DFT results

PW91 predicts that orthorhombic SnSiO4 (Cmmm) has a harmonic mean of the directional hole effective masses of 1.409 m_e.